DFT results

Task: estimate the DFT (PBE) result for a 2D sheet of ordered W0.5Mo0.5Te2.
Answer: IP 4.79 eV